Computed values

Q: What does transition-state theory on r2SCAN+rVV10 give for (cyclopentadienyl)tris(dimethylamido)hafnium adsorbed on H/Ru(0001) (θ = 1 ML, fcc hollows) (A = 1.01 nm², P = 10 Pa) (remark: not checked against measurements; a lower, reacted state exists; another reaction may be faster)?
A: The base-10 logarithm of the equilibrium fractional coverage of the intact adsorbate at 250 °C, without reactions is -5.9.

Task: estimate the PBEsol on rescaled r2SCAN geometries result for the Clᵢ defect in cubic RuAl [Pm3̄m, cubic] (p(HCl) = p(H₂) = 1 bar, assuming no compound formation) (remark: not checked against measurements).
Answer: log10 of the chlorine solubility (atoms per host atom) at 100 °C -78.0, log10 of the chlorine solubility (atoms per host atom) at 400 °C -45.6 and log10 of the chlorine solubility (atoms per host atom) at 800 °C -30.5

Task: estimate the PBEsol on r2SCAN+rVV10 geometries result for the 8-formula-unit anatase TiO₂ cell containing 1 substitutional La_Ti and 1 interstitial H_i (minimum-energy configuration among those examined, symmetry P1, at zero applied stress, ideal anatase axes ordered a ≤ b) (remark: not checked against measurements).
Answer: mean Born dynamical charge of oxygen in the a direction -3.04 e, mean Born charge of oxygen in the b direction -2.80 e, mean cc component of the Born effective charge tensor of O -2.69 e, mean Born dynamical charge of hydrogen in the a direction 0.96 e, mean Born charge of hydrogen in the b direction 0.30 e and mean cc component of the Born effective charge tensor of H 0.37 e

Task: estimate the a collision-limit estimate on CCSD(T)//PBE0-D3(BJ) result for the gas-phase reaction SiH2(py) → SiH2 + pyridine (py: pyridine) (remark: not checked against measurements).
Answer: upper-bound log10 k(p→∞) at 200 °C, with k in s⁻¹ 3.8, upper-bound log10 k(p→∞) at 300 °C, with k in s⁻¹ 6.2 and upper-bound log10 k(p→∞) at 400 °C, with k in s⁻¹ 7.9

Q: What does HSE06 give for orthorhombic K₂SrIn₇ [Cmcm, orthorhombic] (structure optimized with r2SCAN, axes chosen so that c > b > a)?
A: The average Fermi velocity is 6.30 ×10⁵ m/s.

Task: estimate the r2SCAN+rVV10 result for the reaction HfCp(NMe2)3 → Hf(C5H5)(NMe2)2* + NMe2* (HfCp(NMe2)3 = (cyclopentadienyl)tris(dimethylamido)hafnium) at a full inhibitor layer of HCOOH (bound by HCOOH → CHO2* + ½ H2; 6.7 per nm²), less one molecule per cell, on clean copper (111) surface (1.48 nm² of surface per supercell) (remark: the inhibitors move aside, over an unknown barrier).
Answer: Hf–N distance between the reacting atoms in the transition state 3.75 Å, Hf–Cu distance between the reacting atoms in the transition state 3.86 Å and N–Cu distance between the reacting atoms in the transition state 2.57 Å

Q: What does ωB97X-D3(BJ) give for gaseous Mo(dmae)2⁺ (quartet, cation of: bis(2-dimethylaminoethoxo)molybdenum)?
A: The r(Mo-O) (center to ligand) is 1.897 Å, the r(Mo-N) (center to ligand) is 2.217 Å, the N–Mo–N interatomic angle is 173 deg, the N-Mo-O bond angle (min.) is 81 deg, the max. bond angle N-Mo-O is 96 deg and the O–Mo–O interatomic angle is 140 deg.

Task: estimate the r2SCAN-D4//ωB97X-D3(BJ) result for the gas-phase dissociation MgH(NMe2) → Mg(NMe2) + H (remark: not checked against measurements).
Answer: bond dissociation energy (BDE) at 0 K 2.81 eV